Computed values

| Compound | Space group | System | expt. | Method | Result |
|---|---|---|---|---|---|
| GeBi2Te4 | I-4m2 | - | GeBi2Te4 (hexagonal, R-3m): density 7.54 g/cm³ (experimental density) | PBE | crystallographic density Dx 6.984 g/cm³; mean nearest-neighbor separation 3.055 Å; cell length a 6.230 Å; lattice parameter c 12.26 Å; average distance from the Bi site to its 6 nearest neighbors 3.133 Å |
| ordered Sn₀.₅Ge₀.₅ | No. 194 | external pressure of 6 GPa | - | PBEsol | crystallographic density Dx 7.387 g/cm³; mean nearest-neighbor separation 2.799 Å; minimum Sn–neighbor distance d_min 2.799 Å |
| Pb3SnS4 | P4/mmm | - | - | PBEsol | crystallographic density Dx 7.144 g/cm³; mean nearest-neighbor separation 2.913 Å; cell length a 4.143 Å; lattice parameter c 11.76 Å; average distance from the S site to its 6 nearest neighbors 2.933 Å |
| Br₆CsGe₂Rb | No. 123 | - | - | PBE | crystallographic density Dx 3.987 g/cm³; mean nearest-neighbor separation 3.024 Å; cell length a 5.600 Å; lattice parameter c 22.40 Å; average distance from the Ge site to its 6 nearest neighbors 2.800 Å |